Calculated properties

[LAK on r2SCAN geometries] amorphous InGaZnO4 of low density (5.24 g/cm³), O atom (bonded to 1 In, 1 Ga and 1 Zn; 3.00 Å from the defect) at interstitial H (charge +1; as a hydroxyl; nearest metals Zn at 2.4 Å, In at 2.6 Å, Zn at 2.6 Å, Zn at 2.8 Å and In at 2.9 Å) (remark: such values missed their lab check; a learned potential made the glass): quadrupole coupling C_Q of ¹⁷O = 4.46 MHz